First-principles data

We ran LAK on r2SCAN geometries on an In atom (bonded to 5 O; 3.96 Å from the defect) at interstitial H (charge -1; as H on metal; nearest metals In at 1.8 Å, In at 1.9 Å, In at 2.6 Å, Zn at 3.2 Å and In at 3.6 Å) in amorphous InGaZnO4 cooled from the melt at 270 K/ps (remark: such values missed their lab check, which had only other elements; a learned potential made the glass; usually not the lowest form at this charge) and found that its quadrupole coupling C_Q of ¹¹⁵In is 230 MHz.